{"formula": "Cs2LiNbSe4", "sg": "C2, monoclinic", "xc": "HSE06 with spin-orbit coupling", "bandgap calculated using HSE06 with SOC [eV]": 2.75, "HSE06 spin splitting at the valence band maximum [meV]": 8, "spin splitting at the bottom of the conduction band with the HSE06 hybrid functional [meV]": 3, "coefficient of the k-linear term in the conduction-band-edge spin splitting calculated with HSE06 [eV Å]": 0.06, "Rashba character of the spin texture around the conduction band minimum in HSE06 [%]": 0.00, "HSE06 single-axis weight of the spin polarisation at the bottom of the conduction band [%]": 56}
{"formula": "Li2HgSnTe4", "sg": "Pmn21", "xc": "HSE06 with spin-orbit coupling", "bandgap calculated using HSE06 with SOC [eV]": 1.12, "HSE06 spin splitting at the valence band maximum [meV]": 0.000, "linear spin-splitting coefficient at the valence band maximum (HSE06) [eV Å]": 0.11, "HSE06 Rashba fraction of the VBM spin texture [%]": 93, "HSE06 VB-edge uniaxial spin fraction [%]": 75, "overall uniaxial spin fraction at the valence band maximum in HSE06 [%]": 63}
{"formula": "Cs3Au3Bi2", "sg": "Cmce, orthorhombic", "xc": "HSE06 with spin-orbit coupling", "bandgap calculated using HSE06 with SOC [eV]": 1.54, "HSE06 spin splitting at the valence band maximum [meV]": 0.000, "linear spin-splitting coefficient at the valence band maximum (HSE06) [eV Å]": 0.00, "HSE06 Rashba fraction of the VBM spin texture [%]": 0.00, "spin splitting at the bottom of the conduction band with the HSE06 hybrid functional [meV]": 0.000, "coefficient of the k-linear term in the conduction-band-edge spin splitting calculated with HSE06 [eV Å]": 0.00}
{"formula": "AgTaS3", "sg": "P31", "xc": "HSE06 with spin-orbit coupling", "bandgap calculated using HSE06 with SOC [eV]": 1.61, "HSE06 spin splitting at the valence band maximum [meV]": 10, "linear spin-splitting coefficient at the valence band maximum (HSE06) [eV Å]": 0.10, "HSE06 Rashba fraction of the VBM spin texture [%]": 10, "HSE06 VB-edge uniaxial spin fraction [%]": 63, "overall uniaxial spin fraction at the valence band maximum in HSE06 [%]": 61}